compound  space group  case  method  result  experiment
pyrite-type TiO2  Pa-3  -  PBEsol  shear modulus (Hill average) 107.0 GPa; Young's modulus (Hill average) 282.3 GPa; elastic constant C11 430.4 GPa; elastic constant C12 175.7 GPa; elastic constant C44 95.21 GPa  TiO2 (P42/mnm): Young's modulus 273 GPa (density 4200 kg/m3, read from graph); TiO2 (rutile, P42/mnm): shear modulus 112.04 GPa (single crystal, 298 K, Hill average from single-crystal constants, ultrasonic pulse)
rhombohedral La2CoNiTe6  R-3  -  MACE-MPA-0 (machine-learned potential)  shear modulus (Hill average) 18.39 GPa; Young's modulus (Hill average) 50.26 GPa; elastic constant C11 100.9 GPa; elastic constant C12 60.43 GPa; elastic constant C13 46.18 GPa; elastic constant C33 72.27 GPa  -
InGaN2  P4/mmm  -  PET-OMat-S (machine-learned potential)  shear modulus (Hill average) 106.6 GPa; Young's modulus (Hill average) 265.1 GPa; elastic constant C11 338.9 GPa; elastic constant C12 50.53 GPa; elastic constant C13 125.8 GPa; elastic constant C33 266.5 GPa  -
Ni2CuSn  Pm-3m  -  PET-OMat-S (machine-learned potential)  shear modulus (Hill average) 24.50 GPa; Young's modulus (Hill average) 69.51 GPa; highest zone-centre vibration of the computed cell 236.2 cm⁻¹; energy relative to the Fm-3m order 103.7 meV/atom; Poisson's ratio (Hill average) 0.418  -
cubic HfP  Fm-3m  -  PET-OMAD-S (machine-learned potential)  shear modulus (Hill average) 65.06 GPa; Young's modulus (Hill average) 171.1 GPa; elastic constant C11 366.4 GPa; elastic constant C12 47.55 GPa; elastic constant C44 32.05 GPa; Poisson's ratio (Hill average) 0.315  -
trigonal VMo2N3  P-3m1  -  SevenNet-0 (machine-learned potential)  shear modulus (Hill average) 142.9 GPa; Young's modulus (Hill average) 379.6 GPa; energy relative to the P-6m2 order -19.59 meV/atom  -
monoclinic Al4P3As  Cm  -  PET-OMAD-S (machine-learned potential)  shear modulus (Hill average) 40.65 GPa; Young's modulus (Hill average) 104.0 GPa  -
monoclinic InGaAl2O6  Cm  -  MACE-MPA-0 (machine-learned potential)  shear modulus (Hill average) 70.76 GPa; Young's modulus (Hill average) 183.4 GPa; Poisson's ratio (Hill average) 0.296; longitudinal speed of sound in a polycrystal 7.008 km/s; transverse speed of sound in a polycrystal 3.772 km/s; elastic Debye temperature 560.9 K  -
tetragonal TiWNi2  P4/mmm  -  MACE-MPA-0 (machine-learned potential)  shear modulus (Hill average) 70.53 GPa; Young's modulus (Hill average) 189.0 GPa; elastic constant C11 292.0 GPa; elastic constant C12 140.4 GPa; elastic constant C13 158.0 GPa; elastic constant C33 272.3 GPa  -
Y2PN  P4/mmm  -  MACE-MPA-0 (machine-learned potential)  shear modulus (Hill average) 73.14 GPa; Young's modulus (Hill average) 179.4 GPa; elastic constant C11 200.2 GPa; elastic constant C12 73.19 GPa; elastic constant C13 50.78 GPa; elastic constant C33 235.3 GPa  -
monoclinic In4Ga2Sb3As3  Cm  -  PET-MAD-S 1.6 (machine-learned potential)  shear modulus (Hill average) 25.75 GPa; Young's modulus (Hill average) 65.96 GPa; Poisson's ratio (Hill average) 0.281; Vickers hardness (empirical estimate) 3.888 GPa; longitudinal speed of sound in a polycrystal 3.899 km/s; transverse speed of sound in a polycrystal 2.152 km/s  -
wurtzite AlSb  P63mc  -  PW91  shear modulus (Hill average) 28.65 GPa; Young's modulus (Hill average) 72.04 GPa; elastic constant C11 91.12 GPa; elastic constant C12 32.36 GPa; elastic constant C13 22.86 GPa  AlSb (F-43m): Young's modulus 83 GPa (polycrystal, 298 K); AlSb (zincblende, F-43m): shear modulus 31.1 GPa (isotropic polycrystal average)
tetragonal BaSrPb2O6  P4/mmm  -  MACE-MPA-0 (machine-learned potential)  shear modulus (Hill average) 52.38 GPa; Young's modulus (Hill average) 134.9 GPa; elastic constant C11 206.6 GPa; elastic constant C12 55.87 GPa; elastic constant C13 54.31 GPa; elastic constant C33 209.1 GPa  -
CdI2-type ZrSe2  -  in the SnSe2 lattice  vdW-DF-cx  shear modulus (Hill average) 23.85 GPa; Young's modulus (Hill average) 57.31 GPa; elastic constant C11 94.93 GPa; elastic constant C12 15.19 GPa; elastic constant C13 10.93 GPa  -
tetragonal NbAs  I41md  in the NbP lattice  PBEsol  shear modulus (Hill average) 110.2 GPa; Young's modulus (Hill average) 291.0 GPa; elastic constant C11 411.7 GPa; elastic constant C12 251.6 GPa; elastic constant C13 209.4 GPa; elastic constant C33 312.1 GPa  -
tetragonal Si3C  P-4m2  -  GFN1-xTB (tight binding)  shear modulus (Hill average) 67.47 GPa; Young's modulus (Hill average) 172.3 GPa; elastic constant C11 222.1 GPa; elastic constant C12 73.06 GPa; elastic constant C13 94.65 GPa; elastic constant C33 192.4 GPa  -